low-density amorphous SiO$_{2}$ network, one N2 molecule, static geometry at the minimum-energy site of one simulation cell, centre 3.28 Å from the closest atom of the guest-free glass, closest contact N···O = 3.17 Å by r2SCAN+rVV10 (remark: the glass is a bond-switching model) → harmonic wavenumber of the guest with the glass held still (highest mode) 2500 cm-1, harmonic wavenumber of the guest with the glass held still (2nd highest mode) 100 cm-1, harmonic wavenumber of the guest with the glass held still (3rd highest mode) 70 cm-1, harmonic wavenumber of the guest with the glass held still (4th highest mode) 50 cm-1, harmonic wavenumber of the guest with the glass held still (5th highest mode) 40 cm-1, harmonic wavenumber of the guest with the glass held still (6th highest mode) 30 cm-1